DFT results

At the HSE06@PBE level, an isolated sheet of monoclinic InGaSe2 [Cm] (3-layer-thick film) (remark: doubtful) shows an ionization potential of 5.43 eV. According to AM05, N substituting for O in rock-salt ZnO [Fm-3m] (1 in 16) (remark: doubtful: it includes the strain energy of another functional's geometry) has a substitution energy of 4.25 eV. At the GGA-PBE level, a neutral O-site vacancy in B4 MgO (36-atom supercell) shows a mean outward shift of the defect site's first shell of neighbours of 0.006 Å and a largest shift of a host atom of 0.039 Å. At the DFT-LDA level, a neutral Nb-on-Hf antisite in HfNbCN [R3m] (28-atom cell) shows a density of states within about 0.4 eV of the Fermi level of 0.315 states/eV per atom. According to GGA-PBE, neutral N on the C site (site 1 of 2) in rhombohedral Ti4C3N [R-3m] (32-atom supercell) has a density of states within about 0.4 eV of the Fermi level of 0.252 states/eV per atom. At the HSE level, orthorhombic K5NaMnCl8 [Immm] (remark: doubtful: it includes the strain energy of another functional's geometry) shows an energy of mixing from Na6MnCl8 and K6MnCl8 in the Fm-3m structure of 11.34 meV/atom. According to PBE+D3(BJ), monoclinic YTaBr8 [P2] has a mean distance from Br to its nearest neighbour of 2.562 Å. According to GGA-PBE, neutral Mo on the Se site in a sheet of MoSe2 (-1% in-plane biaxial strain, 36-atom supercell) has a net spin moment of the cell of 2 μB and a largest spin moment on one atom of 1.389 μB.